Computed values

CO-precovered Ru(0001) (5.7 CO per nm²) with adsorbed Ru(PF₃)₅, periodic surface cell of 1.59 square nanometres by rev-vdW-DF2 -> longest Ru-P bond length within the adsorbate 2.27 Å, longest F-P bond length within the adsorbate 1.61 Å